{"compound": "IrHf (010)", "space_group": "Cmcm", "method": "r²SCAN", "work function Φ [eV]": 4.16}
{"compound": "AlNb3P6O24", "space_group": "R3", "method": "DD-r2SCANH with spin-orbit coupling", "difference between the lowest direct and fundamental band gaps (E_dir − Eg) in DD-r2SCANH [eV]": 0.04}
{"compound": "ZrTmKSe4", "space_group": "P2/c", "method": "DD-RSH-CAM", "remark": "4f levels left out", "computed difference between the lowest direct and fundamental band gaps (E_dir − Eg) in DD-RSH-CAM [eV]": 0.00}
{"compound": "BaSe3S4", "space_group": "P3", "method": "r2SCAN+rVV10", "shear modulus [GPa]": 10, "modulus of elasticity [GPa]": 25}
{"compound": "PdSe (312)", "space_group": "P42/m", "method": "r²SCAN", "work function Φ [eV]": 5.11}
{"compound": "Ga2La4O (112)", "space_group": "I4/mmm", "method": "r²SCAN", "work function Φ [eV]": 3.22}
{"compound": "Ti3MgN (111)", "space_group": "Pm-3m", "method": "r²SCAN", "work function Φ [eV]": 4.47}
{"compound": "C51S", "space_group": "R3", "method": "HSE06", "formation energy per atom [eV per atom]": 0.28}
{"compound": "Ti12Li8B32F", "space_group": "R3m", "method": "r²SCAN", "formation energy per atom [eV per atom]": -0.93}
{"compound": "ScGdN2", "space_group": "R-3m", "method": "r²SCAN", "V/N [A^3/atom]": 13.3}
{"compound": "CoPtP", "space_group": "Pnma", "method": "r²SCAN", "shear modulus [GPa]": 76, "modulus of elasticity [GPa]": 196}
{"compound": "Mn15O16", "space_group": "Pmm2", "method": "r2SCAN+U", "V/N [A^3/atom]": 11.2}
{"compound": "Sn2Zn3Li2S8", "space_group": "P-4", "method": "the study of doping limits (r2SCAN, against HSE06's band edges)", "lowest Fermi level attainable by p-type doping, referenced to the VBM [eV]": 1.40, "depth of the n-type pinning level below the bottom of the conduction band [eV]": 0.61, "lesser of the p-type doping limit above EV and the n-type doping limit below EC [eV]": 0.61}
{"compound": "Zn3In36CrN40", "space_group": "Pm", "system": "interstitial Cu", "method": "r²SCAN", "remark": "may include the filling of a band", "single-atom copper binding energy in the host [eV]": -0.70}
{"compound": "RhB (10-12)", "space_group": "P63/mmc", "system": "sites: 1", "method": "RPA, on RPBE's structures", "RPA adsorption energy of O [eV]": -0.68, "ΔE_ads of OH at the RPA level [eV]": -1.02, "atomic oxygen adsorption energy minus OH adsorption energy within the random-phase approximation (RPA) [eV]": 0.34}
{"compound": "Re2W4LuSr2Na3O24", "space_group": "I-4", "method": "HSE06", "net spin moment [μB per atom]": 0.00}
{"compound": "GdCN2F", "space_group": "Pnma", "method": "r²SCAN", "remark": "the magnetic order is undecided", "net spin moment [μB per atom]": 0.00}
{"compound": "GaZnAsTe", "space_group": "Pmn21", "method": "G0W0 with spin-orbit coupling", "computed bandgap energy [eV]": 1.49}
{"compound": "Co3NiSi4", "space_group": "P1", "method": "r²SCAN", "net spin moment [μB per atom]": 0.00}
{"compound": "Th2Te3Se", "space_group": "P21/m", "system": "(100) surface", "method": "r2SCAN+rVV10", "E_surf [J/m2]": 0.63}
{"compound": "Ni4Hf3Si4", "space_group": "Immm", "method": "r²SCAN", "average formation energy E_f for a vacancy set [eV]": 2.05}
{"compound": "Al3Zn2Cd2Cu3Te8Se2", "space_group": "C2", "system": "point defect H_i", "method": "the study of a defect (r2SCAN, against HSE06's band edges)", "mid-gap defect formation energy in the most favourable chemical-potential limit [eV]": 1.71}
{"compound": "CoTaGe", "space_group": "F-43m", "system": "point defect H_i", "method": "r²SCAN", "remark": "in a cell of 12 atoms", "lattice volume expansion due to a single hydrogen interstitial [Å^3]": 2.9}
{"compound": "Ti10Cs3O10N5", "space_group": "C2/m", "method": "r²SCAN", "formation energy per atom [eV per atom]": -2.56}